| Crystal | System | Method | Remark | Surface segregation energy from a substitutional site in bulk Ru, solute left at its as-cleaved site (negative if bound) [eV] |
|---|---|---|---|---|
| Sn atom at the [1-210]-axis symmetric tilt grain boundary on the (10-13) plane of hcp Ru | areal solute density 1/0.67 nm⁻² | r²SCAN | not checked against measurements; the host has moments that may be an artifact | -2.82 |